DFT results

Rh6CuAg7 (space group Amm2)
functional: r2SCAN meta-GGA
DOS within ~0.4 eV of E$_{F}$: 0.806 states/eV per atom
spin polarization ratio near the Fermi energy: -18.20 %
largest atomic spin magnetic moment: 0.752 μB
ΔE$_{mix}$ vs. I4/mmm Rh$_{3}$Cu$_{4}$ and I4/mmm Rh$_{3}$Ag$_{4}$: 16.26 meV atom⁻¹

Ag6NbSbSe6Te2 (space group R3m)
functional: DFT (PBEsol)
formation energy: -0.1 eV atom⁻¹

ordered InP$_{0.5}$As$_{0.5}$ (space group Pca2$_{1}$)
functional: DFT (PBEsol)
incompressibility: 60 GPa

WV$_{2}$O$_{5}$N (space group Cmm2), closely spaced dopants
functional: OFR2
remark: doubtful: it includes the strain energy of another functional's geometry
pairwise interaction energy ΔE$_{int}$ (positive = repulsive): 0.047 eV

Sn5GeN8 (space group R-3m)
functional: r2SCAN meta-GGA
electron effective mass m*: 0.12 m₀

(10-10)-oriented Ca$_{2}$RhAl$_{3}$ surface (space group P6$_{3}$/mmc), d$_{slab}$ = 9.6 Å
functional: HSE12s
remark: doubtful: it includes the strain energy of another functional's geometry
E$_{surf}$: 0.9 J/m²

Ga3AlN2P2 (space group P1), neutral Al-on-P antisite (site 3 of 4), 32-atom cell, from the pure elements
functional: HSE06 hybrid DFT
remark: doubtful
formation enthalpy: 2.9 eV

Ni4Au3 (space group I4/mmm), (100) surface, 4.1 Å film
functional: BEEF-vdW
remark: doubtful: it includes the strain energy of another functional's geometry
E$_{surf}$: 1.3 J/m²

WAlO$_{4}$ (space group C2/m), Rh replacing Al (Rh$_{\mathrm{Al}}$), 1/6 substitution
functional: DFT (PBEsol)
calculated largest gap near E$_{F}$: 0.766 eV
calculated gap between the highest occupied and lowest unoccupied levels: 0.766 eV

ordered Hf$_{0.6}$Zr$_{0.4}$S$_{1.2}$Se$_{0.8}$ (space group P3m1), neutral Hf vacancy (V$_{\mathrm{Hf}}$) (next to 6 Se), 45-atom supercell, referenced to the pure elements
functional: DFT-LDA
remark: doubtful: it includes the strain energy of another functional's geometry
formation enthalpy: 7.5 eV

Sc5Pd2Au (space group I4/mcm), neutral Sc-on-Au antisite, 32-atom cell
functional: r2SCAN meta-GGA
average outward relaxation of the first-neighbor shell around the defect: 0.160 angstrom
largest atomic shift in the host crystal: 0.219 angstrom

VW$_{2}$Pd$_{12}$ (space group I4/m)
functional: r2SCAN meta-GGA
mean atomic volume: 15 Å^3/atom